When U2SbO2 (I4/mmm) is calculated with r2SCAN meta-GGA, the ωp is 1.38 eV, the square root of the mean-square Fermi velocity is 1.44 ×10⁵ m/s, the ρλ is 40.2 ×10⁻¹⁶ Ω m², the plasma frequency along the direction where it is lowest is 0.54 eV, the maximum plasma frequency is 1.65 eV and the electrical resistivity times electron mean free path (ρ·λ) for transport along the best axis is 28.8 ×10⁻¹⁶ Ω m².

When Fe2MnGa (F-43m) is calculated with r2SCAN meta-GGA (remark: metallic, and in good metals electrons carry most of the heat), the B/G ratio is 2.50, the vl is 5.48 km/s, the S-wave velocity VS is 2.80 km/s, the average speed of sound is 3.14 km/s, the Debye temperature is 402 K and the amorphous limit of the lattice thermal conductivity is 1.1 W m⁻¹ K⁻¹.

When ZnFe4Hf5 (P4/mmm) is calculated with r2SCAN meta-GGA, the mean atoms-in-molecules (AIM) basin volume for Hf is 14.4 Å3, the mean atoms-in-molecules (AIM) basin volume for Fe is 17.3 Å3 and the mean atoms-in-molecules (AIM) basin volume for Zn is 18.6 Å3.

When Y3Pd12In (P4/mmm) is calculated with r2SCAN meta-GGA, the minimum Pd–In interatomic distance is 2.82 angstrom, the shortest Pd–Pd bond length is 2.82 angstrom and the minimum Y–Pd interatomic distance is 2.89 angstrom.

When In2ScF5 (C2/c) is calculated with r2SCAN meta-GGA, the electron effective mass along [010] is 0.40 m₀, the effective mass of conduction electrons along a direction inclined 3° to the reciprocal lattice vector a* is 0.58 m₀ and the conduction-band effective mass at 3° from the c axis is 0.81 m₀.

When LaTe2 (P4/nmm) is calculated with r²SCAN+rVV10, the bulk modulus K is 59 GPa.

We ran HSE06 hybrid DFT on RhMn3S6 (R-3) and found that its calculated band gap Eg is 0.00 eV.

We ran r2SCAN meta-GGA on VTi5C5 (C2/m) and found that its reflectance at a wavelength of 450 nm is 46 %, its reflectance at a wavelength of 550 nm is 46 %, its reflectance at a wavelength of 633 nm is 50 % and its reflectance at a wavelength of 650 nm is 51 %.

We ran r2SCAN meta-GGA on ZnO (R3m) and found that its minimum Zn–O interatomic distance is 1.97 angstrom.

We ran r²SCAN+rVV10 on RbK4Br5 (I4/mmm) and found that its energy separation between the two highest valence bands is 0.00 eV.

When ZrGaF5 (C2/c) is calculated with r2SCAN meta-GGA, the calculated lowest direct bandgap is 3.77 eV.

When LaYGaAl (F-43m) is calculated with r2SCAN meta-GGA, the density of states at the Fermi energy is 0.37 per eV per atom.

When RuCoScSi2 (I-4m2) is calculated with r2SCAN meta-GGA, the magnitude of e²qQ/h at the Co site is 8.94 MHz, the position of the highest-frequency peak in the cobalt NQR spectrum is 1.92 MHz, the Vzz at the Ru nucleus is 2.90 ×10²¹ V/m², the Ru quadrupolar asymmetry parameter ηQ is 0.00, the magnitude of e²qQ/h at the Ru site is 32.2 MHz and the position of the highest-frequency peak in the ruthenium NQR spectrum is 9.66 MHz.

When K2U3O8(TeO3)2 (P-1) is calculated with r2SCAN meta-GGA, the C44 is 28.5 GPa, the C55 is 24.4 GPa, the C66 is 22.3 GPa, the C14 is 3.3 GPa, the C15 is 12.1 GPa and the C16 is -6.0 GPa.

When MnSnO3 (Pnma) is calculated with r²SCAN+U, the hole effective mass along [010] is 2.7 m₀, the hole effective mass along the c axis is 3.5 m₀ and the hole effective mass along the a axis is 6.7 m₀.

We ran HSE06 hybrid DFT on AuKO (I4/mmm) and found that its calculated lowest direct bandgap is 3.03 eV, its calculated band gap including spin-orbit coupling is 2.62 eV and its calculated direct band gap with SOC is 2.71 eV.

We ran r²SCAN+rVV10 on K2Na4BiSb (P-6m2) and found that its ab-plane hole mass is 0.92 m₀ and its hole effective mass along the c axis is 1.2 m₀.

When EuLiCs2I6 (Fm-3m) is calculated with r²SCAN+rVV10, the mean atoms-in-molecules (AIM) basin volume for Cs is 43.2 Å3, the mean atoms-in-molecules (AIM) basin volume for Li is 4.0 Å3, the mean atoms-in-molecules (AIM) basin volume for Eu is 19.3 Å3 and the mean atoms-in-molecules (AIM) basin volume for I is 52.9 Å3.

We ran r2SCAN meta-GGA on Fe3Cr2Ge2 (R3m) and found that its imaginary dielectric function ε2 (interband only) at 3 eV is 15 and its imaginary dielectric function ε2 (interband only) at 5 eV is 11.

We ran r²SCAN+rVV10 on HfZn2Cl8 (C2/m) and found that its cohesive energy Ec including the spin-orbit interaction is 3.52 eV atom⁻¹.

We ran r²SCAN shifted to the HSE06 gap on V2ZnO6 (Amm2) and found that its n(0) is 1.98, its clamped-ion dielectric permittivity ε(∞) is 3.93, its refractive index at 589 nm is 2.05, its double refraction at long wavelengths is 0.133, its optical birefringence at 589 nm is 0.130 and its Abbe number is 19.

When MnPS3 (P21/c) is calculated with r2SCAN meta-GGA, the conduction-band effective mass at 5° from the c axis is 0.96 m₀, the effective mass of conduction electrons along a direction inclined 5° to the reciprocal lattice vector a* is 3.5 m₀ and the electron effective mass along [010] is 6.2 m₀.

When the 193Ir Mössbauer spectrum of La2Ir2Ga3 (C2/m) is calculated with r2SCAN meta-GGA, the Ir isomer shift δ (vs. Ir metal) is 0.69 mm/s.

We ran r2SCAN meta-GGA on Cu2BaS3 (Immm) and found that its C11 is 93.3 GPa, its C12 is 74.9 GPa, its C13 is 39.3 GPa, its C22 is 135 GPa, its C23 is 48.2 GPa and its C33 is 103 GPa.